Calculated properties

We ran r²SCAN+SOC on TiV5 (P2/m) and found that its atomic volume is 13.9 Å³ per atom.
We ran OFR2 on CdPbF6 (R-3) and found that its atomic volume is 15.1 Å³ per atom.
We ran PBEsol+D3 on Mg2Cd3Se5 (I-4m2) (+0.5% biaxial strain in the (001) plane) and found that its atomic volume is 27.0 Å³ per atom.
When SnSi5C6 (P1) is calculated with LDA, the atomic volume is 11.3 Å³ per atom.
When BaRh2Sn (R-3m) (-0.75% uniaxial strain along [0001]) is calculated with HSE12s, the atomic volume is 24.2 Å³ per atom.
We ran HSE06 on Sc2PdZn (P4/mmm) and found that its atomic volume is 18.4 Å³ per atom.
We ran PET-OMat-S (machine-learned potential) on In4AlPAs4 (R3m) (-2% uniaxial strain along [11-20]) and found that its atomic volume is 27.4 Å³ per atom.
When Li3ClIBr (Cc) is calculated with r²SCAN, the atomic volume is 25.8 Å³ per atom.
We ran TM on Ca3SeSi3 (Cmmm) and found that its atomic volume is 30.7 Å³ per atom.
When SnGeSe4 (C2/m) is calculated with BEEF-vdW, the atomic volume is 27.8 Å³ per atom.
We ran PBEsol on GeSi4C4Sn (I-4) and found that its atomic volume is 13.1 Å³ per atom.
We ran r²SCAN on Pb3Sn2S4Se (R3m) (+1.6% biaxial strain in the (0001) plane) and found that its atomic volume is 26.7 Å³ per atom.